Calculated properties

## F absorbed interstitially just under the (100) surface of Mo, 8 F adatoms per cell (10.1 nm⁻²), the most weakly bound one moved to its preferred subsurface site no deeper than 2.15 Å while the rest remain adsorbed
rev-vdW-DF2 results
height h of F above the top atoms of the bare surface: -0.86 Å
shortest F–Mo distance: 2.09 Å
F-to-nearest-F distance: 2.36 Å
shortest distance from this fluorine atom to another fluorine atom of the layer: 2.36 Å
Bader charge on F: -0.79 e

## F adatom on the Al-terminated Al3Ti(110) surface, adsorbate density 5.7 F nm⁻² (4/cell), lowest-energy position of the weakest-bound atom, remaining adsorbates on the surface
rev-vdW-DF2 results
height h of F above the top atoms of the bare surface: 0.45 Å
shortest F–Al distance: 1.85 Å
shortest F–Ti distance: 2.07 Å
shortest distance from this fluorine atom to another fluorine atom of the layer: 2.41 Å
Bader charge on F: -0.88 e

## transition state for diffusion of F into the Ru/Si-terminated CsCl-type RuSi(110) surface, F overlayer of 9.6 nm⁻² (7/cell), least-bound adatom between its lowest-energy sites at depth ≤ 2.15 Å and at 2.15–4.3 Å, the rest remaining on the surface
rev-vdW-DF2 results
remark: the saddle leads to a state with a displaced host atom
height h of F above the top atoms of the bare surface: -1.56 Å
shortest F–Si distance: 1.67 Å
shortest distance from this fluorine atom to another fluorine atom of the layer: 3.18 Å
Bader charge on F: -0.90 e

## F absorbed interstitially just under the Al-terminated RuAl(100) surface, 7 F adatoms per cell (9.8 nm⁻²), the most weakly bound one moved to its preferred subsurface site no deeper than 2.15 Å while the rest remain adsorbed
rev-vdW-DF2 results
height h of F above the top atoms of the bare surface: 0.02 Å
shortest F–Al distance: 1.70 Å
shortest distance from this fluorine atom to another fluorine atom of the layer: 2.45 Å
Bader charge on F: -0.84 e